* NiAlW2O8 (P1): r2SCAN+U abs(m_spin) on Ni (SOC) 1.65 Bohr magnetons
* Rb3Pa3HfSe8 (R-3m): r2SCAN+rVV10 abs(m_spin) on Pa (SOC) 1.19 Bohr magnetons, abs(m_spin) on Hf (SOC) 0.21 Bohr magnetons
* Rb2AgU2S6 (C2/m): r2SCAN+rVV10 abs(m_spin) on U (SOC) 1.42 Bohr magnetons, spin contribution to the total magnetic moment with SOC 2.79 μB per formula unit
* NiPt4Ag (P4/mmm): r2SCAN abs(m_spin) on Ni (SOC) 1.04 Bohr magnetons, spin contribution to the total magnetic moment with SOC 1.79 μB per formula unit